First-principles data

| Crystal | Symmetry | Case | Method | Density of states within about 0.4 eV of the Fermi energy [states/eV per atom] |
|---|---|---|---|---|
| MgTiZn2 | P4/mmm, No. 123 | Ti_{Zn}⁰ defect, 32-atom supercell | HSEsol | 0.430 |